DFT results

CH3OH* decomposition to CH3O* + H* over Ru(0001) in the presence of coadsorbed ethylcyclopentadienyl (EtCp) at 1.3 nm⁻², simulation cell of 1.59 nm² in the surface plane
functional: optB88-vdW//rev-vdW-DF2
remark: the same calculation in rev-vdW-DF2 missed its lab check on clean surfaces' barriers; any barrier to entering the layer is left out
ETS relative to the gas-phase reactant: -0.11 eV

quartz (SiO2) [#154], As(Si)–O(i) center, charge 0, spin 1/2, about C1 symmetry, nucleus: Si with 4 O at 1.60 to 1.61 Å, 3.57 Å from the atom with the most spin
functional: PBEsol on HSE06 geometries
remark: the isotropic part lacks core polarization
Si-29 contact hyperfine constant: 2.97 MHz
anisotropic ²⁹Si hyperfine constant b (A∥ = a + 2b): -0.27 MHz

ZrCp(NMe2)3 adsorbed on chlorinated monoclinic HfO2(-111), with 2.3 terminal Cl and 6.9 bridging Cl per nm², molecular adsorbate, areal density 0.76 nm⁻²
functional: HSE06-D3//r2SCAN+rVV10
remark: not checked against measurements
binding energy to the surface (negative if bound): -0.91 eV

the aqueous reaction H13FSi9 (SMILES F[Si]12[SiH2][SiH]3[SiH2][SiH]([SiH2][SiH]1[SiH2]3)[SiH2]2) + H2O → H15FOSi9 (SMILES O[Si]1(F)[SiH2][SiH]2[SiH2][SiH]([SiH3])[SiH2][SiH]1[SiH2]2), undissociated molecules at 1 mol/L in pure water, no explicit solvent
functional: r2SCAN-D4/SMD//B3LYP-D4
remark: checked against only a few measurements
G(products) − G(reactants) at 25 °C: -68.5 kJ mol⁻¹

reaction IrOCl(g) → IrO(g) + Cl(g)
functional: PBE0-D3(BJ)//ωB97X-D3(BJ)
remark: not checked against measurements; a ground state's spin is unsure
bond dissociation energy at 0 K: 3.99 eV

amorphous oxide with a metal composition of In:Ga:Zn = 2:1:2, Ga atom (bonded to 5 O; 3.64 Å from the defect) at an O vacancy (charge 0; the missing O was bonded to 1 In, 1 Ga and 2 Zn; nearest metals Zn at 1.6 Å, Ga at 1.8 Å, Zn at 1.8 Å, In at 2.9 Å and Zn at 3.4 Å)
functional: LAK on r2SCAN geometries
remark: such values missed their lab check; a learned potential made the glass
quadrupole interaction constant C_Q of the ⁷¹Ga nucleus: 9.8 MHz

pristine α-Al2O3(0001), ordered monolayer of the carboxylic acid C12H24O2 (R-COOH → RCOO* + H*, R = undecyl, H* on a surface anion)
functional: BEEF-vdW on rev-vdW-DF2 geometries
remark: this kind of calculation missed its lab check
SAM packing density with the lowest energy per adsorbate (2.56 vs 3.41 vs 5.11): 3.41 molecules/nm²

H at the Σ13 (431)[-111] symmetric tilt grain boundary in fcc Cu, most stable interstitial site, one solute atom per 0.98 nm²
functional: DFT (r2SCAN)
remark: this method missed its lab check
impurity segregation energy, bulk Cu interstitial site as zero (negative = exothermic segregation): -0.20 eV

amorphous oxide with a metal composition of In:Ga:Zn = 3:1:1, O atom (bonded to 1 In, 1 Ga and 1 Zn; 3.44 Å from the defect) at interstitial H (charge +1; as a hydroxyl; nearest metals In at 2.6 Å, In at 2.6 Å, In at 3.0 Å, Ga at 3.2 Å and In at 3.8 Å)
functional: DFT (r2SCAN)
remark: not checked against measurements; a learned potential made the glass; without the cell's charged background, about 0.2 eV higher per unit of positive charge; with the core hole its sign may differ
initial-state contribution to the O 1s binding energy shift from the average over O atoms in the defect-free film: 0.38 eV
initial-state O 1s core-level binding energy shift relative to the same atom in the defect-free structure: 0.00 eV

reduced-density amorphous InGaZnO4 (ρ = 5.53 g cm⁻³), O atom (bonded to 1 In, 1 Ga and 1 Zn; 3.52 Å from the defect) at an O vacancy (charge +2; the missing O was bonded to 2 In, 1 Ga and 1 Zn; nearest metals Ga at 2.2 Å, In at 2.3 Å, In at 2.6 Å, Zn at 3.7 Å and Zn at 3.7 Å)
functional: LAK on r2SCAN geometries
remark: such values missed their lab check; a learned potential made the glass; includes a lasting rearrangement of the glass
C_Q(¹⁷O): -4.78 MHz

the aqueous cleavage of the Si-Si bond of Si(OH)F-Si on an edge of a ten-atom cage cut from silicon and capped with H, as on a (100) face (a cluster model of silicon) by F⁻, 3 further explicit waters, etchant at 1 mol/L, associative path
functional: LC-ωPBE-D3(BJ)/SMD//B3LYP-D4
remark: this method missed its lab check
complexation free energy at 25 °C (reactant complex minus separated reactants): 18.1 kJ mol⁻¹
Gibbs free energy of the first intermediate (adduct) relative to the separated reactants at 25 °C: 10.7 kJ mol⁻¹
second-intermediate free energy referenced to the free reactants (bond broken, entering group bonded to the centre, 25 °C): 47.5 kJ mol⁻¹
ΔG(TS3, H transfer) vs. separated reactants at 25 °C: 44.5 kJ mol⁻¹
ΔG of the product complex vs. separated reactants (25 °C): -73.8 kJ mol⁻¹

clean Si(001)-(2×1) surface, band of the scissor of SiH2 bonded to Si (mixed with the scissor of SiH2 bonded to two Si; one mode per cell) at the reacting site after the step Si2H6(g) → Si2H5* + H* (at the two atoms of one dimer (bare Si and bare Si)), lateral cell size 2.4 nm²
functional: rev-vdW-DF2
remark: the product may have lower forms
harmonic frequency: 866 cm-1

adsorbate-free Si(001)-(2×1) strained biaxially by +3.0% in the surface plane, reaction Al (second layer) + Si (top layer) → Al (top layer) + Si (second layer) (direct exchange between the top two layers; the two bonded atoms swap places directly, with no adatom or vacancy to help), 2.51 nm² slab cell
functional: RPBE//r2SCAN+rVV10
remark: not checked against measurements; a bare dimer is flat rather than buckled in some state; on this stretched face a flat dimer may be lower
reaction energy ΔE: -0.45 eV

the third intermediate in the aqueous cleavage of the Si-O bond of Si(OH)3-OSiH3 (a cluster model of SiO2) by water (helped by acetic acid), 3 further explicit waters, etchant at 1 mol/L, associative path; at this point: adduct
functional: ωB97M-V/SMD//B3LYP-D4
Si(central)–O(leaving) Wiberg index: 0.32
IAO charge on the central Si atom: 1.88 e
net atomic charge of the leaving O from IAO population analysis: -0.85 e

the gas-phase dissociative ionization e⁻ + NHMe → NMe + H⁺ + 2 e⁻, parent molecule: methylaminyl radical
functional: ωB97M-V//ωB97X-D3(BJ)
remark: not checked against measurements
0 K thermochemical threshold energy: 17.03 eV

hydrogen-free a-SiOC containing 9 at.% carbon (Si42C10O64 cell), reaction Si-C + NH3 → Si-NH2 + H-C of one molecule with one Si-C bond, at one 1.96 Å bond picked for a low product, with the attacked Si bonded to 3 O and 1 C, and the leaving C to 4 Si at angles of 105°, 106° and 127° to the bond
functional: r2SCAN on r2SCAN+rVV10 geometries
remark: the same calculation in r2SCAN+rVV10 missed its lab check on reaction energies; the glass is a bond-switching model
ΔEr with respect to the isolated gas molecule and the empty glass host (exothermic if < 0): -1.82 eV

an isolated pair of neutral Na and Sn atoms, lowest electronic state found, head-on collision, by centre-of-mass energy
functional: scalar-relativistic ωB97M-V
remark: not checked against measurements
distance of closest approach r0 at E = 1000 eV: 0.511 angstrom
distance of closest approach r0 at E = 3000 eV: 0.3409 angstrom

hexagonal gallium arsenide GaAs [#186], inversion boundary (IDB* model) with (11-20) boundary plane, with a periodicity of 30 Å
functional: HSE06 on r2SCAN geometries
remark: not checked against measurements
calculated band gap of the perfect crystal: 1.351 eV

otherwise clean Si(001)-2×1, with its top two layers of Ge, reaction Cl* + H* → HCl(g) (recombinative desorption) at neighbouring atoms of two dimers in one row (Ge-Cl and Ge-H), 2.36 nm² cell
functional: rev-vdW-DF2//r2SCAN+rVV10
remark: not checked against measurements; a state with two lone dangling bonds may have a lower, spin-polarized form
ΔE_rxn (separated products): 1.41 eV
ΔE(ads. products), pre-desorption reaction energy: 1.05 eV
desorption energy of the volatile product: 0.36 eV

layered perovskite Sr2TiO4 (Ruddlesden-Popper type) with Zr occupying 2 of the Ti sites in every 4 formula units, lowest arrangement found, stress-free, space group P21/c, the ideal Ruddlesden-Popper cell's axes a ≤ b
functional: DFT (LDA)
remark: the same calculation in PBEsol on the r2SCAN+rVV10 structure missed its lab check
optical dielectric constant along the a axis: 4.62
high-frequency dielectric constant along b: 4.62
ε^∞_cc: 4.53

amorphous organosilicate dielectric (SiCOH) with a CH2 bridge fraction of 0.25 (model composition Si32C16O48H32), reaction Si-C + NH3 → Si-NH2 + H-C of one molecule with one Si-C bond, minimum from a search over such bonds
functional: PBE0-D3(BJ) on r2SCAN+rVV10 geometries
remark: barely checked against measurements; the glass is a bond-switching model; probably about 0.2 eV too low, to judge by coupled cluster on molecules
reaction barrier measured from the free molecule and the empty glass: 1.54 eV

H/PtAl2(110) (fluorite structure, 1 adatom/cell), surface cell area 148 Å²
functional: LAK + Boltzmann transport
remark: the same calculation in r2SCAN missed its lab check on pure metals
diffusivity of surface scattering, 1 - p (0 if perfectly specular): 0.481
(ρ_film − ρ0)·t/2 for a thick film with two identical surfaces, averaged over current directions: 7.00 μΩ cm nm
resistivity increase due to surface scattering times film thickness, per surface, for thick films carrying current along [1-10]: 6.10 μΩ cm nm
resistivity increase due to surface scattering times film thickness, per surface, for thick films carrying current along [001]: 7.89 μΩ cm nm
diffuse scattering cross-section per defect, σ_diff: 18.5 Å²
Δ(ρt) relative to the clean surface, per defect per nm²: 2.69 μΩ cm nm

interstitial H atom in the vicinity of the a-HfO2/a-InGaZnO4 interface, 1.9 Å from interface 1 in a-InGaZnO4, bonded to 1 O for q = +1 and to 1 O for q = -1
functional: HISS
remark: one site in one model; one charge is only metastable; the glass itself may hold the carrier; the H stays a proton, with its electrons on the stack's own atoms; a charge may be bound only by the small cell; its depth differs with its charge; the same calculation in HSE06 missed its lab check
Fermi level above the amorphous InGaZnO4 VBM at which charge states +1 and 0 have equal formation energy: 4.51 eV

amorphous In-Ga-Zn oxide (In:Ga:Zn = 1:3:6), O atom (neighbours Zn at 1.86 Å (which has 3 O), Ga at 1.90 Å (4 O), Zn at 1.99 Å (4 O), Zn at 2.07 Å (3 O); 2.73 Å from the defect) at an O vacancy holding one H (charge +1; as H on metal; the missing O was bonded to 1 Ga and 2 Zn; nearest metals Ga at 1.8 Å, Zn at 1.9 Å, Zn at 2.3 Å, Zn at 2.6 Å and Ga at 3.3 Å)
functional: HSE06 on r2SCAN geometries
remark: such values missed their lab check; a learned potential made the glass; the sign means little, as η is near 1
C_Q(¹⁷O): -1.90 MHz
quadrupolar asymmetry parameter ηQ: 0.98

solid Ga2(C4H10N2O2)(iPr)4 (C4H10N2O2 has SMILES CN([O-])CCN(C)[O-]), molecular crystal, space group P-1, 2 formula units per primitive cell
functional: r2SCAN-D4//rev-vdW-DF2
remark: the same calculation in rev-vdW-DF2 missed its lab check on differences between like compounds
static energy of sublimation ΔE_sub, phonons and molecular vibrations excluded: 124.7 kJ mol⁻¹
enthalpy of sublimation at 298 K, estimated as the static sublimation energy minus 2RT: 119.8 kJ mol⁻¹
D4 vdW part of the vibrationless sublimation energy: 79.1 kJ mol⁻¹

gas-phase dissociative ionization e⁻ + InH3(SMe2) → InH2(SMe2) + H⁺ + 2 e⁻
functional: CCSD(T)//ωB97X-D3(BJ)
remark: not checked against measurements
0 K thermochemical threshold energy: 16.73 eV

B-Nb2O5 [#15], Zr(Nb) center, each chemical potential set to the energy per atom of the pure element
functional: r2SCAN with HSE06 band edges
remark: not checked against measurements
formation energy for EF in the middle of the band gap: -0.62 eV
stable charge state q at midgap EF: -1 e

gas-phase EI fragmentation Sc(SiH3)3 + e⁻ → [Sc(SiH3)2]⁺ (rearrangement ion) + SiH3 + 2e⁻
functional: PBE0-D3(BJ)//ωB97X-D3(BJ)
remark: not checked against measurements
0 K thermochemical threshold energy: 8.13 eV

the reaction NH2N* → NHN* + H* on Ir(211)
functional: rev-vdW-DF2
remark: not checked against measurements
reaction energy with each species adsorbed separately: -0.35 eV

a free-standing (110) film of 8 cation layers cut from zinc blende (F-43m) ZnO, indexed on a 4.5 × 4.5 × 4.5 Å cell, bare
functional: r2SCAN+rVV10
remark: not checked against measurements
mean Bader charge of the cations in cation layer 1, counted inward from the surface and averaged over the two faces: 1.22 e
mean Bader charge of the cations in cation layer 2, counted inward from the surface and averaged over the two faces: 1.25 e
mean Bader charge of the cations in cation layer 3, counted inward from the surface and averaged over the two faces: 1.25 e
mean Bader charge of the cations in cation layer 4, counted inward from the surface and averaged over the two faces: 1.26 e

adsorbed CCCHCO on Mo(110)
functional: rev-vdW-DF2
sum of net atomic Bader charges over the adsorbate: -2.15 e
work function shift on adsorption at 1 adsorbate per 1.12 nm²: -0.06 eV
harmonic ν_max of the adsorbate: 3046 cm-1

free pair of neutral lithium and silver atoms, head-on impact, CM-frame energies, lowest electronic state obtained
functional: scalar-relativistic Hartree-Fock
remark: not checked against measurements
distance of closest approach r0 at E = 1000 eV: 0.3258 angstrom
distance of closest approach r0 at E = 3000 eV: 0.1928 angstrom